Relaxed structures from a DFT study of O on C's site at the intrinsic stacking fault on (111) in SiC (F-43m)

They can include metastable forms, forms that only their symmetry keeps from distorting, and reference structures, such as a clean host or a free molecule. Many lattices were held, and may come from another functional. Learned potentials proposed many of the starting structures, and made any amorphous part.

A periodic cell with the fault and a point defect at one site (131 C, 1 O and 132 Si atoms, net moment 1 μB), relaxed in r2SCAN:
264
Lattice="9.2362 -5.3325 0 0 10.6651 0 0 0 27.6685" pbc="T T T"
C 7.695 -2.668 1.877
C 3.077 -0.002 1.877
C 6.156 -0.002 1.877
C 9.234 -0.002 1.877
C 1.537 2.664 1.877
C 4.616 2.664 1.877
C 7.695 2.664 1.877
C 3.077 5.331 1.877
C 6.156 5.33 1.877
C 9.235 5.331 1.877
C 1.538 7.997 1.877
C 4.616 7.997 1.877
Si 9.234 -3.557 2.503
Si 4.617 -0.89 2.504
Si 7.695 -0.891 2.503
Si 3.078 1.776 2.503
Si 6.155 1.776 2.503
Si 1.539 4.443 2.504
Si 4.616 4.441 2.503
Si 7.696 4.442 2.504
Si 0 7.109 2.503
Si 3.077 7.108 2.503
Si 6.157 7.109 2.503
Si 1.537 9.774 2.503
C 6.159 -3.555 4.391
C 1.541 -0.889 4.392
C 4.62 -0.889 4.391
C 7.698 -0.889 4.391
C 0.001 1.777 4.392
C 3.08 1.777 4.391
C 6.159 1.777 4.391
C 1.541 4.444 4.391
C 4.619 4.444 4.391
C 7.698 4.444 4.391
C 0.001 7.11 4.391
C 3.08 7.11 4.391
Si 7.698 -4.444 5.015
Si 3.082 -1.777 5.016
Si 6.159 -1.778 5.015
Si 1.542 0.889 5.017
Si 4.619 0.888 5.015
Si 7.699 0.889 5.016
Si 0.003 3.556 5.016
Si 3.079 3.555 5.015
Si 6.16 3.556 5.016
Si 1.54 6.221 5.015
Si 4.621 6.222 5.016
Si 0.001 8.888 5.015
C 7.701 -4.442 6.906
C 3.083 -1.775 6.906
C 6.163 -1.776 6.906
C 1.544 0.891 6.906
C 4.622 0.89 6.906
C 7.701 0.89 6.905
C 0.005 3.557 6.906
C 3.083 3.557 6.906
C 6.162 3.557 6.905
C 1.544 6.224 6.906
C 4.623 6.223 6.905
C 0.004 8.889 6.906
Si 4.623 -2.665 7.526
Si 7.703 -2.665 7.529
Si 0.006 0.003 7.529
Si 3.083 0.002 7.527
Si 6.163 0.002 7.527
Si 1.544 2.668 7.527
Si 4.623 2.668 7.528
Si 7.701 2.668 7.526
Si 0.004 5.335 7.526
Si 3.084 5.335 7.527
Si 6.162 5.334 7.526
Si 1.545 8.002 7.529
C 4.626 -2.662 9.42
C 7.706 -2.664 9.422
C 0.008 0.004 9.421
C 3.086 0.004 9.422
C 6.165 0.003 9.419
C 1.547 2.67 9.422
C 4.625 2.67 9.42
C 7.705 2.67 9.419
C 0.008 5.336 9.42
C 3.086 5.336 9.419
C 6.165 5.336 9.419
C 1.547 8.005 9.422
Si 6.167 -3.551 10.039
Si 1.547 -0.883 10.042
Si 4.627 -0.885 10.04
Si 7.705 -0.886 10.038
Si 0.009 1.78 10.042
Si 3.087 1.782 10.039
Si 6.166 1.781 10.037
Si 1.548 4.448 10.04
Si 4.626 4.448 10.036
Si 7.705 4.448 10.04
Si 0.009 7.115 10.039
Si 3.086 7.114 10.038
C 6.169 -3.55 11.932
C 1.55 -0.879 11.942
C 4.629 -0.883 11.934
C 7.707 -0.884 11.931
C 0.015 1.781 11.942
C 3.091 1.784 11.939
C 6.169 1.782 11.932
C 1.55 4.449 11.934
C 7.707 4.449 11.932
C 4.629 4.45 11.932
C 0.011 7.116 11.932
C 3.089 7.115 11.931
Si 4.634 0.893 12.55
Si 3.091 3.565 12.55
Si 7.706 -4.44 12.559
Si 3.09 -1.774 12.556
Si 6.169 -1.773 12.557
Si 1.556 0.897 12.569
Si 7.71 0.893 12.556
Si 0.009 3.562 12.556
Si 6.169 3.561 12.553
Si 1.55 6.227 12.557
Si 4.629 6.229 12.556
Si 0.009 8.893 12.559
C 6.17 3.561 14.449
C 7.71 -4.438 14.456
C 3.089 -1.774 14.452
C 6.167 -1.77 14.455
C 1.572 0.907 14.504
C 4.637 0.896 14.463
C 7.711 0.894 14.451
C 0.009 3.561 14.452
C 3.095 3.567 14.463
C 1.551 6.225 14.455
C 4.63 6.229 14.451
C 0.013 8.895 14.456
Si 3.125 1.803 15.022
Si 6.167 -3.548 15.087
Si 1.553 -0.892 15.085
Si 4.625 -0.89 15.074
Si 7.705 -0.883 15.084
Si 0.005 1.79 15.085
Si 6.185 1.789 15.077
Si 1.543 4.449 15.074
Si 7.708 4.449 15.083
Si 4.642 4.46 15.077
Si 0.012 7.113 15.087
Si 3.089 7.113 15.084
O 3.342 1.929 16.848
C 6.146 -3.545 16.977
C 9.2 -3.531 16.966
C 4.599 -0.859 16.966
C 7.7 -0.889 16.976
C 6.178 1.787 16.97
C 1.556 4.411 16.966
C 7.694 4.441 16.971
C 4.637 4.455 16.97
C 0.004 7.093 16.977
C 3.081 7.111 16.976
C 1.543 9.731 16.966
Si 6.159 -1.771 17.61
Si 9.234 -1.777 17.615
Si 4.701 0.879 17.607
Si 7.71 0.881 17.611
Si 9.223 3.547 17.624
Si 3.112 3.63 17.607
Si 6.172 3.562 17.613
Si 1.547 6.218 17.61
Si 4.619 6.235 17.611
Si 7.684 6.212 17.624
Si 3.079 8.884 17.615
Si 1.168 0.673 17.774
C 6.148 -1.777 19.485
C 9.233 -1.783 19.49
C 4.595 0.9 19.457
C 7.69 0.883 19.488
C 3.078 3.528 19.457
C 9.229 3.537 19.501
C 6.156 3.553 19.491
C 1.536 6.211 19.485
C 4.611 6.216 19.488
C 7.678 6.223 19.501
C 3.073 8.886 19.49
C 1.532 0.883 19.552
Si 7.685 -2.67 20.128
Si 3.074 -0.004 20.13
Si 6.152 -0.004 20.111
Si 9.23 -0.003 20.126
Si 1.534 2.663 20.13
Si 4.618 2.665 20.123
Si 7.694 2.656 20.132
Si 3.073 5.328 20.111
Si 6.148 5.333 20.132
Si 9.21 5.316 20.128
Si 1.531 7.989 20.128
Si 4.614 7.994 20.126
C 7.69 -2.669 22.004
C 3.074 -0.006 22.003
C 6.144 -0.002 21.993
C 9.229 -0.004 22.003
C 1.533 2.664 22.003
C 4.609 2.66 21.997
C 7.687 2.66 22.008
C 3.072 5.32 21.993
C 6.148 5.325 22.008
C 9.22 5.322 22.015
C 1.535 7.992 22.004
C 4.612 7.993 22.003
Si 9.227 -3.561 22.636
Si 4.61 -0.896 22.636
Si 7.689 -0.892 22.633
Si 3.071 1.772 22.632
Si 6.149 1.773 22.636
Si 9.23 1.774 22.635
Si 1.53 4.438 22.637
Si 4.611 4.437 22.636
Si 7.685 4.436 22.646
Si 3.073 7.104 22.633
Si 6.152 7.105 22.635
Si 1.53 9.77 22.636
C 9.23 -3.559 24.517
C 4.613 -0.894 24.516
C 7.689 -0.891 24.515
C 3.072 1.773 24.515
C 6.149 1.772 24.516
C 9.23 1.773 24.517
C 1.533 4.44 24.516
C 4.61 4.437 24.516
C 7.688 4.437 24.524
C 3.073 7.103 24.515
C 6.152 7.105 24.517
C 1.534 9.771 24.517
Si 6.151 -1.782 25.147
Si 9.23 -1.781 25.145
Si 1.533 0.884 25.148
Si 4.611 0.883 25.147
Si 7.69 0.885 25.148
Si 6.15 3.55 25.149
Si 3.071 3.55 25.147
Si 9.23 3.551 25.149
Si 1.534 6.216 25.147
Si 4.613 6.216 25.148
Si 7.691 6.216 25.149
Si 3.073 8.882 25.145
C 6.153 -1.781 27.031
C 9.231 -1.78 27.03
C 1.535 0.885 27.031
C 4.613 0.885 27.031
C 7.692 0.886 27.031
C 3.074 3.551 27.031
C 6.152 3.551 27.032
C 9.232 3.551 27.032
C 1.535 6.218 27.031
C 4.614 6.217 27.031
C 7.692 6.218 27.032
C 3.075 8.883 27.03
Si 7.693 -2.669 27.66
Si 3.074 -0.004 27.659
Si 6.154 -0.003 27.659
Si 9.232 -0.003 27.659
Si 1.535 2.663 27.659
Si 4.614 2.663 27.661
Si 7.692 2.662 27.66
Si 3.076 5.329 27.659
Si 6.153 5.329 27.66
Si 9.233 5.33 27.66
Si 1.536 7.996 27.66
Si 4.614 7.994 27.659

A periodic cell with the fault and a point defect at one site (131 C, 1 O and 132 Si atoms), relaxed in r2SCAN:
264
Lattice="9.2362 -5.3325 0 0 10.6651 0 0 0 27.6685" pbc="T T T"
C 4.619 -2.667 1.874
C 7.697 -2.667 1.874
C 0 -0.001 1.874
C 3.079 -0.001 1.874
C 6.158 -0.001 1.874
C 1.54 2.665 1.874
C 4.619 2.665 1.874
C 7.697 2.665 1.874
C 0 5.331 1.874
C 3.079 5.331 1.874
C 6.158 5.332 1.874
C 1.54 7.998 1.874
Si 6.16 -3.555 2.501
Si 9.235 -3.557 2.5
Si 4.62 -0.889 2.502
Si 7.696 -0.891 2.5
Si 3.081 1.777 2.501
Si 6.157 1.776 2.5
Si 1.541 4.443 2.502
Si 4.618 4.442 2.499
Si 7.699 4.444 2.502
Si 0.002 7.11 2.501
Si 3.078 7.109 2.5
Si 1.539 9.774 2.5
C 6.158 -3.556 4.389
C 1.54 -0.89 4.389
C 4.619 -0.89 4.389
C 7.698 -0.89 4.389
C 0.001 1.777 4.389
C 3.079 1.777 4.389
C 6.158 1.777 4.389
C 1.54 4.443 4.389
C 4.619 4.443 4.389
C 7.697 4.443 4.389
C 0.001 7.109 4.389
C 3.079 7.109 4.389
Si 3.081 -1.777 5.014
Si 6.157 -1.779 5.011
Si 1.541 0.889 5.014
Si 4.618 0.887 5.011
Si 7.699 0.889 5.014
Si 0.002 3.555 5.014
Si 3.078 3.554 5.011
Si 6.16 3.555 5.014
Si 9.235 3.554 5.011
Si 1.539 6.22 5.011
Si 4.62 6.221 5.014
Si 7.696 6.22 5.011
C 7.698 -4.444 6.904
C 3.08 -1.778 6.904
C 6.159 -1.778 6.904
C 1.54 0.888 6.904
C 4.619 0.888 6.904
C 7.698 0.888 6.904
C 0.001 3.554 6.904
C 3.08 3.555 6.904
C 6.158 3.555 6.904
C 1.541 6.221 6.904
C 4.619 6.221 6.904
C 0.001 8.887 6.904
Si 4.618 -2.667 7.522
Si 7.699 -2.666 7.525
Si 0.003 0.001 7.525
Si 3.079 -0.001 7.522
Si 6.161 0.001 7.525
Si 1.54 2.665 7.522
Si 4.62 2.666 7.525
Si 7.697 2.665 7.522
Si 0 5.332 7.522
Si 3.082 5.333 7.525
Si 6.157 5.332 7.522
Si 1.542 7.999 7.525
C 4.62 -2.666 9.419
C 7.699 -2.667 9.419
C 0.001 0 9.419
C 3.08 0 9.42
C 6.159 0 9.419
C 1.541 2.666 9.419
C 4.619 2.666 9.419
C 7.698 2.666 9.419
C 0.003 5.332 9.419
C 3.08 5.332 9.419
C 6.158 5.333 9.419
C 1.541 7.999 9.419
Si 6.16 -3.554 10.036
Si 1.54 -0.889 10.033
Si 4.621 -0.888 10.036
Si 7.698 -0.89 10.033
Si 0.001 1.777 10.033
Si 3.082 1.778 10.033
Si 6.158 1.777 10.033
Si 1.543 4.444 10.036
Si 4.619 4.443 10.033
Si 7.699 4.444 10.036
Si 0.003 7.111 10.035
Si 3.079 7.11 10.033
C 6.159 -3.555 11.931
C 1.542 -0.887 11.934
C 4.62 -0.888 11.934
C 7.699 -0.888 11.931
C 0.003 1.778 11.934
C 3.081 1.778 11.936
C 6.159 1.778 11.934
C 1.542 4.444 11.934
C 4.62 4.444 11.934
C 7.699 4.444 11.931
C 0.002 7.111 11.931
C 3.081 7.11 11.931
Si 1.54 0.888 12.548
Si 4.622 0.888 12.545
Si 3.08 3.557 12.545
Si 7.697 -4.445 12.551
Si 3.081 -1.779 12.551
Si 6.16 -1.778 12.551
Si 7.7 0.889 12.554
Si 0.001 3.557 12.551
Si 6.162 3.557 12.551
Si 1.541 6.222 12.551
Si 4.621 6.223 12.554
Si 0 8.887 12.551
C 7.7 -4.443 14.453
C 3.081 -1.779 14.453
C 6.158 -1.776 14.453
C 1.544 0.891 14.474
C 4.618 0.89 14.473
C 7.697 0.889 14.454
C 0 3.556 14.453
C 3.08 3.553 14.473
C 6.161 3.556 14.453
C 1.542 6.22 14.453
C 4.619 6.22 14.454
C 0.002 8.889 14.453
Si 3.081 1.778 14.991
Si 6.159 -3.555 15.08
Si 9.229 -3.548 15.075
Si 4.619 -0.899 15.075
Si 7.696 -0.887 15.081
Si 6.168 1.784 15.075
Si 1.531 4.448 15.075
Si 4.629 4.448 15.075
Si 7.701 4.445 15.081
Si 0.002 7.11 15.08
Si 3.08 7.108 15.082
Si 1.542 9.765 15.075
O 3.084 1.78 16.924
C 1.552 -0.889 16.969
C 4.606 -0.885 16.969
C 7.697 -0.89 16.974
C 0.007 1.788 16.969
C 6.15 1.786 16.968
C 1.537 4.43 16.969
C 4.623 4.432 16.969
C 7.698 4.444 16.974
C 0 7.11 16.973
C 3.078 7.109 16.974
C 6.158 7.109 16.973
Si 6.164 -1.781 17.614
Si 9.228 -1.773 17.617
Si 4.732 0.825 17.648
Si 7.702 0.883 17.615
Si 6.167 3.56 17.617
Si 9.229 3.551 17.615
Si 3.081 3.684 17.648
Si 1.54 6.227 17.614
Si 4.616 6.228 17.614
Si 7.691 6.216 17.615
Si 3.079 8.877 17.618
Si 1.419 0.819 17.651
C 6.154 -1.78 19.487
C 9.234 -1.779 19.489
C 1.549 0.894 19.481
C 4.604 0.893 19.479
C 7.694 0.889 19.487
C 3.076 3.539 19.478
C 6.156 3.553 19.488
C 1.536 6.218 19.487
C 4.617 6.218 19.487
C 7.695 6.221 19.487
C -0.001 8.886 19.487
C 3.077 8.885 19.489
Si 7.693 -2.669 20.129
Si 3.077 -0.008 20.13
Si 6.165 -0.006 20.122
Si 9.233 0.001 20.129
Si 1.533 2.667 20.13
Si 4.622 2.667 20.13
Si 7.698 2.663 20.129
Si 3.078 5.34 20.122
Si 6.156 5.334 20.129
Si 9.228 5.327 20.122
Si 1.536 7.995 20.129
Si 4.618 7.994 20.129
C 7.696 -2.667 22.002
C 0.003 0.001 21.997
C 3.078 -0.001 21.998
C 6.154 0.001 21.997
C 9.235 -0.001 22.002
C 1.539 2.665 21.998
C 4.617 2.665 21.998
C 7.696 2.666 22.002
C 3.078 5.327 21.997
C 6.157 5.331 22.002
C 1.539 7.997 22.002
C 4.617 7.997 22.002
Si 6.158 -3.556 22.636
Si 9.234 -3.555 22.635
Si 4.618 -0.891 22.637
Si 7.696 -0.891 22.635
Si 3.08 1.777 22.633
Si 6.157 1.778 22.635
Si 1.538 4.443 22.637
Si 4.619 4.442 22.635
Si 7.696 4.443 22.637
Si 0.001 7.11 22.636
Si 3.077 7.109 22.636
Si 1.539 9.773 22.636
C 1.54 -0.89 24.514
C 4.618 -0.89 24.514
C 7.695 -0.889 24.514
C 0 1.777 24.513
C 3.078 1.776 24.512
C 6.157 1.776 24.514
C 1.54 4.442 24.514
C 4.618 4.442 24.514
C 7.698 4.443 24.514
C 0 7.109 24.515
C 3.079 7.107 24.514
C 6.157 7.109 24.515
Si 3.08 -1.778 25.146
Si 6.156 -1.779 25.146
Si 1.54 0.888 25.147
Si 4.617 0.887 25.145
Si 7.697 0.888 25.148
Si 0.001 3.555 25.146
Si 3.077 3.553 25.145
Si 6.159 3.555 25.146
Si 1.538 6.219 25.146
Si 4.619 6.22 25.148
Si 7.696 6.219 25.146
Si -0.001 8.886 25.146
C 7.697 -4.444 27.028
C 6.158 -1.778 27.028
C 1.54 0.888 27.028
C 4.618 0.888 27.028
C 7.697 0.888 27.028
C 0 3.554 27.028
C 3.079 3.554 27.028
C 6.158 3.554 27.027
C 1.54 6.22 27.028
C 4.618 6.22 27.028
C 0.001 8.886 27.028
C 3.079 8.886 27.028
Si 7.698 -2.666 27.659
Si 0.002 0 27.658
Si 3.078 -0.002 27.656
Si 6.159 0 27.658
Si 9.235 -0.001 27.656
Si 1.538 2.664 27.656
Si 4.62 2.666 27.658
Si 7.696 2.664 27.656
Si 3.081 5.332 27.658
Si 6.157 5.331 27.656
Si 1.541 7.998 27.659
Si 4.617 7.997 27.656

A periodic cell with the fault and a point defect at one site (131 C, 1 O and 132 Si atoms), relaxed in r2SCAN:
264
Lattice="9.2362 -5.3325 0 0 10.6651 0 0 0 27.6685" pbc="T T T"
C 7.694 -2.669 1.878
C 3.076 -0.003 1.877
C 6.155 -0.003 1.878
C 9.233 -0.002 1.877
C 1.536 2.664 1.878
C 4.614 2.663 1.878
C 7.694 2.664 1.878
C 3.076 5.33 1.878
C 6.155 5.329 1.878
C 9.233 5.33 1.878
C 1.537 7.996 1.878
C 4.615 7.996 1.877
Si 9.234 -3.557 2.503
Si 4.615 -0.892 2.503
Si 7.695 -0.891 2.503
Si 3.076 1.775 2.503
Si 6.155 1.775 2.503
Si 9.234 1.775 2.502
Si 1.536 4.441 2.503
Si 4.616 4.441 2.503
Si 7.694 4.441 2.503
Si 3.076 7.108 2.503
Si 6.155 7.107 2.502
Si 1.537 9.774 2.503
C 4.618 -0.89 4.392
C 7.696 -0.89 4.392
C -0.001 1.777 4.392
C 3.078 1.776 4.392
C 6.157 1.776 4.392
C 1.539 4.443 4.392
C 4.618 4.443 4.392
C 7.696 4.443 4.392
C -0.001 7.109 4.392
C 3.078 7.109 4.392
C 6.157 7.109 4.392
C 1.539 9.775 4.392
Si 7.697 -4.445 5.017
Si 3.079 -1.778 5.017
Si 6.158 -1.778 5.017
Si 1.539 0.888 5.017
Si 4.618 0.888 5.016
Si 7.697 0.888 5.016
Si 0 3.554 5.017
Si 3.078 3.554 5.016
Si 6.157 3.554 5.016
Si 1.54 6.221 5.017
Si 4.618 6.22 5.016
Si 0 8.887 5.017
C 7.699 -4.443 6.906
C 3.081 -1.777 6.907
C 6.16 -1.777 6.906
C 1.541 0.889 6.907
C 4.62 0.889 6.906
C 7.699 0.889 6.905
C 0.002 3.555 6.907
C 3.08 3.555 6.906
C 6.159 3.555 6.906
C 1.541 6.222 6.906
C 4.62 6.221 6.905
C 0.002 8.888 6.906
Si 4.621 -2.666 7.531
Si 7.7 -2.666 7.532
Si 0.002 0.001 7.532
Si 3.081 0.001 7.531
Si 6.16 0 7.529
Si 1.542 2.667 7.531
Si 4.62 2.666 7.53
Si 7.699 2.667 7.53
Si 0.003 5.334 7.531
Si 3.081 5.333 7.529
Si 6.16 5.334 7.531
Si 1.541 8 7.532
C 4.623 -2.665 9.42
C 7.703 -2.665 9.422
C 0.004 0.002 9.422
C 3.083 0.002 9.422
C 6.161 0.001 9.418
C 1.544 2.668 9.422
C 4.622 2.668 9.42
C 7.701 2.668 9.419
C 0.004 5.335 9.42
C 3.082 5.335 9.418
C 6.161 5.334 9.42
C 1.543 8.003 9.422
Si 6.162 -3.553 10.044
Si 1.544 -0.884 10.049
Si 4.623 -0.887 10.044
Si 7.701 -0.887 10.043
Si 0.007 1.778 10.049
Si 3.083 1.779 10.044
Si 6.162 1.779 10.042
Si 1.544 4.446 10.043
Si 4.622 4.447 10.042
Si 7.701 4.446 10.044
Si 0.004 7.113 10.044
Si 3.083 7.112 10.043
C 6.165 -3.552 11.932
C 1.546 -0.881 11.942
C 4.625 -0.885 11.933
C 7.702 -0.886 11.93
C 0.011 1.779 11.942
C 3.087 1.782 11.939
C 6.165 1.779 11.931
C 1.547 4.447 11.933
C 4.623 4.448 11.931
C 7.702 4.446 11.931
C 0.007 7.114 11.932
C 3.084 7.112 11.93
Si 7.702 -4.442 12.566
Si 3.086 -1.777 12.56
Si 6.165 -1.775 12.564
Si 1.552 0.895 12.576
Si 4.629 0.891 12.557
Si 7.705 0.891 12.562
Si 0.004 3.561 12.56
Si 3.086 3.562 12.557
Si 6.163 3.558 12.557
Si 1.546 6.226 12.564
Si 4.625 6.227 12.562
Si 0.005 8.89 12.566
C 3.087 -1.778 14.449
C 0.005 3.561 14.448
C 6.163 3.557 14.446
C 7.707 -4.441 14.455
C 6.164 -1.773 14.456
C 1.568 0.905 14.504
C 4.631 0.893 14.465
C 7.706 0.892 14.452
C 3.09 3.563 14.465
C 1.547 6.223 14.456
C 4.627 6.226 14.452
C 0.009 8.893 14.455
Si 3.118 1.8 15.038
Si 6.165 -3.551 15.097
Si 1.552 -0.895 15.092
Si 4.621 -0.894 15.079
Si 7.702 -0.884 15.089
Si 0.002 1.791 15.091
Si 6.18 1.786 15.081
Si 1.537 4.448 15.079
Si 7.701 4.445 15.086
Si 4.638 4.457 15.081
Si 0.008 7.113 15.097
Si 3.086 7.111 15.089
O 3.339 1.928 16.848
C 6.149 -3.551 16.981
C 9.199 -3.518 16.956
C 4.597 -0.862 16.968
C 7.697 -0.889 16.977
C 6.171 1.783 16.972
C 1.553 4.411 16.968
C 7.678 4.432 16.961
C 4.631 4.452 16.972
C 0 7.099 16.981
C 3.08 7.108 16.977
C 1.554 9.724 16.956
Si 6.159 -1.778 17.61
Si 9.232 -1.78 17.614
Si 4.693 0.876 17.607
Si 7.71 0.882 17.612
Si 3.106 3.623 17.606
Si 6.167 3.559 17.612
Si 9.221 3.579 17.638
Si 1.541 6.221 17.61
Si 4.62 6.234 17.611
Si 7.711 6.195 17.638
Si 3.075 8.883 17.614
Si 1.039 0.599 17.831
C 6.144 -1.776 19.487
C 9.231 -1.786 19.492
C 4.596 0.899 19.458
C 7.687 0.88 19.489
C 3.078 3.529 19.457
C 9.227 3.519 19.515
C 6.155 3.553 19.494
C 1.535 6.208 19.487
C 4.606 6.215 19.489
C 7.662 6.23 19.515
C 3.07 8.886 19.492
C 1.55 0.893 19.567
Si 7.679 -2.671 20.129
Si 3.073 -0.001 20.129
Si 6.15 -0.005 20.107
Si 9.229 -0.004 20.122
Si 1.537 2.66 20.129
Si 4.617 2.664 20.119
Si 7.694 2.651 20.134
Si 3.071 5.327 20.106
Si 6.144 5.336 20.134
Si 9.21 5.316 20.09
Si 1.527 7.984 20.129
Si 4.612 7.993 20.122
C 7.689 -2.668 22.008
C 3.075 -0.009 22.007
C 6.143 -0.002 21.995
C 9.228 -0.004 22.004
C 1.531 2.665 22.007
C 4.607 2.658 21.998
C 7.683 2.659 22.013
C 3.07 5.319 21.994
C 6.146 5.323 22.013
C 9.218 5.321 22.007
C 1.536 7.991 22.008
C 4.612 7.991 22.004
Si 9.226 -3.566 22.629
Si 4.608 -0.897 22.634
Si 7.689 -0.893 22.63
Si 3.068 1.77 22.626
Si 6.147 1.773 22.634
Si 9.228 1.774 22.631
Si 1.528 4.437 22.634
Si 4.61 4.435 22.633
Si 7.687 4.436 22.64
Si 3.072 7.103 22.63
Si 6.152 7.103 22.631
Si 1.526 9.771 22.629
C 9.229 -3.56 24.517
C 4.612 -0.895 24.519
C 7.688 -0.891 24.516
C 3.071 1.772 24.516
C 6.147 1.771 24.518
C 9.229 1.773 24.519
C 1.532 4.44 24.518
C 4.608 4.436 24.518
C 7.686 4.436 24.525
C 3.073 7.101 24.516
C 6.151 7.104 24.519
C 1.533 9.771 24.517
Si 6.151 -1.782 25.145
Si 9.229 -1.783 25.141
Si 1.531 0.883 25.143
Si 4.61 0.883 25.145
Si 7.689 0.885 25.145
Si 3.071 3.549 25.145
Si 6.149 3.549 25.145
Si 9.229 3.552 25.146
Si 1.533 6.216 25.145
Si 4.612 6.214 25.145
Si 7.692 6.215 25.146
Si 3.071 8.882 25.141
C 6.153 -1.782 27.032
C 9.231 -1.781 27.031
C 1.534 0.885 27.032
C 4.612 0.884 27.033
C 7.691 0.885 27.032
C 6.15 3.55 27.034
C 3.073 3.551 27.032
C 9.231 3.551 27.033
C 1.534 6.218 27.032
C 4.613 6.216 27.032
C 7.691 6.217 27.034
C 3.074 8.883 27.031
Si 7.692 -2.67 27.658
Si 3.073 -0.004 27.657
Si 6.152 -0.004 27.657
Si 9.231 -0.003 27.657
Si 1.534 2.662 27.657
Si 4.612 2.661 27.659
Si 7.692 2.662 27.658
Si 3.074 5.328 27.657
Si 6.153 5.328 27.658
Si 9.232 5.329 27.657
Si 1.535 7.995 27.658
Si 4.614 7.994 27.657
